crystal, space group, functional, remark, formation energy from the elements [eV/atom]
NV2Zn, P6_3/mmc, GGA-PBEsol, -, -0.78
AlBaGaO7Sb2, R3, GGA-PBEsol, -, -2.17
CuLaSTe, P2_1/c, PET-MAD-S 1.6+D3(BJ) (machine-learned potential), -, -1.55
FeGa, R-3m, MACE-MPA-0 (machine-learned potential), -, -0.17
GeO8TiZr2, Imm2, GGA-PBEsol, -, -2.88
AsTe2, C2/m, r²SCAN, -, 0.04
AgO3PSZn, P1, SevenNet-l3i5 (machine-learned potential), -, -1.33
Pb4Se4SnTe, Cm, PET-OMat-S (machine-learned potential), -, -0.51
C6Hf4NbW3, P1, r²SCAN, -, -0.72
GaPdY, Pnma, PET-MAD-S 1.6 (machine-learned potential), -, -0.97
Hg2Zn8S2Te5Se3, C2, LDA, -, -0.47
NiPt3Si3Ti, Cmm2, SOGGA, doubtful: it includes the strain energy of another functional's geometry, -0.65
In2NiSc2Sn4, Cmmm, HSE, doubtful: it includes the strain energy of another functional's geometry, -0.40
CrRuIrGa, F-43m, OFR2, not the ground state; doubtful: it includes the strain energy of another functional's geometry, -0.32
Cd2HgSe2Te, Cm, SG4, doubtful: it includes the strain energy of another functional's geometry, -0.35
Ga4Nb2Ti, I4/mmm, GGA-PBEsol, -, -0.36
InAl3GaP3As2, Cm, PET-MAD-S 1.6 (machine-learned potential), -, -0.57
BiHfMg, I4/mmm, r²SCAN, -, -0.27
Au5Y3, P-62m, optB88-vdW, -, -0.86
Ba4I5Sb, C2/m, r²SCAN, -, -2.03
Sr2YTaO6, P21/c, r2SCAN+D3(BJ)-ATM, -, -3.52
AuBa2Mg, P4/mmm, HSE, doubtful: it includes the strain energy of another functional's geometry, -0.34
Mn3Rh, Pm-3m, r²SCAN, doubtful: it includes the strain energy of another functional's geometry, 0.42
BaGa2Se4, Cccm, r2SCAN+D3(BJ), -, -1.28
BaBiClI5Li, P1, GGA-PBEsol, -, -1.32
Br3CsMn, P6_3/mmc, MS1, not the ground state; doubtful: it includes the strain energy of another functional's geometry, -1.48
Co2NbSb2Sc, Pmn2_1, rVV10, doubtful: it includes the strain energy of another functional's geometry, -0.51
SrIr2As2, I4/mmm, HSE, doubtful: it includes the strain energy of another functional's geometry, -0.73
La3Al4, Immm, PET-MAD-S 1.6 (machine-learned potential), doubtful: it relaxed to a cell whose proportions differ from the given one's by over 8%, -0.48
HfIrNb2O8, Cmmm, r²SCAN, -, -2.61
NaMg2AlSe3S, Cm, MACE-MPA-0 (machine-learned potential), -, -1.17
MAX-phase CGaMo2, -, HSE, doubtful: it includes the strain energy of another functional's geometry, -0.14